Computed values

Q: What does r²SCAN give for Ni$_2$AuAl$_3$ (P4/mmm, No. 123)?
A: The reflectance (450 nm) is 61 %, the reflectance (550 nm) is 54 %, the reflectance (633 nm) is 57 % and the reflectance (650 nm) is 57 %.

Q: What does r²SCAN give for Ca$_2$Cu$_2$SbP (P$\bar{6}$m2, No. 187)?
A: The states at the Fermi level is 0.073 per eV per atom.

Task: estimate the r²SCAN result for FeIr$_2$ (C2/m, No. 12).
Answer: sizes of spin moments (with spin-orbit coupling, Fe) 3.06 μB

Q: What does r2SCAN+rVV10 give for MgSc$_2$Br$_6$ (C2/m, No. 12)?
A: The electron effective mass is 2.80 m_e.